Simulation summary

Q: What does DFT-r2SCAN give for skutterudite LaRu4Sb12?
A: The shear modulus G is 57 GPa and the E is 144 GPa.

Task: estimate the DFT-PBEsol result for B6 Ni12 Sc1 (Cmc2_1).
Answer: shear modulus G 90 GPa and E 237 GPa

Task: estimate the r2SCAN+rVV10 result for Ag2 Se3 Sn1 (Cc).
Answer: shear modulus G 11 GPa and E 29 GPa

Task: estimate the r2SCAN+rVV10 result for F8 Na5 Tl1 (Immm).
Answer: shear modulus G 20 GPa and E 49 GPa

Q: What does r2SCAN+rVV10 give for Mg2TeSe (I-42d)?
A: The shear modulus G is 15 GPa and the E is 41 GPa.

Q: What does r2SCAN+D4 give for Nd2 Te5 (Cmcm)?
A: The shear modulus G is 24 GPa and the E is 62 GPa.

Q: What does DFT-PBEsol give for Sn3 Sr1 (R-3m)?
A: The shear modulus G is 19 GPa and the E is 50 GPa.

Q: What does DFT-r2SCAN give for lead palladium oxide (Imma)?
A: The shear modulus G is 22 GPa and the E is 60 GPa.

Q: What does DFT-r2SCAN give for F40 Fe1 In7 Mg8 (C2)?
A: The shear modulus G is 38 GPa and the E is 100 GPa.

Q: What does r2SCAN+U give for Cr2F5 (C2/c)?
A: The shear modulus G is 33 GPa and the E is 81 GPa.

Task: estimate the DFT-r2SCAN result for TiGe (Pnma).
Answer: shear modulus G 78 GPa and E 198 GPa

Q: What does DFT-r2SCAN give for Ac1 Rh1 Sr1 (Pnma)?
A: The shear modulus G is 10 GPa and the E is 28 GPa.

Task: estimate the r2SCAN+U result for Hf2 Mo1 O6 (P-1).
Answer: shear modulus G 115 GPa and E 297 GPa

Task: estimate the DFT-r2SCAN result for Ag1 Ga1 O4 Zn2 (I-42m).
Answer: shear modulus G 28 GPa and E 78 GPa

Q: What does DFT-r2SCAN give for Dy2 Ge3 Pt9 (C2/c)?
A: The shear modulus G is 45 GPa and the E is 126 GPa.

Q: What does DFT-r2SCAN give for B6 Co21 Ge2 (Fm-3m)?
A: The shear modulus G is 89 GPa and the E is 236 GPa.